Computed values

- Si(100)-(2×1):H with H–Si–Si–H dimers, C atom (in C5HCuF6O2; bonded to H and 2 C) of the adsorbed product of the step Si-H* + Cu(hfac)2 → Si-Cu(hfac)* + Hhfac, adsorbed at a surface density of 0.85 × 10¹⁴ per cm²: r2SCAN+rVV10 (remark: the product may have lower forms) d_C-H 1.08 Å, shortest C–C bond length 1.39 Å, longest C-C bond distance 1.40 Å, height z (z = 0 at the top heavy atom of the adsorbate-free surface) 4.2 Å
- Al- and Nb-codoped o-HfO₂ (Pca2₁), Al at 6.25% and Nb at 6.25% of the cation sublattice, epitaxial constraint: polar phase (001), biaxial strain +2%, orientation of lowest energy for this phase, 1 SQS, Hf₂₈Al₂Nb₂O₆₄: r2SCAN+rVV10 V/N_cation 33.44 Å^3, average in-plane normal stress, (σ_1 + σ_2)/2, tension positive 4.9 GPa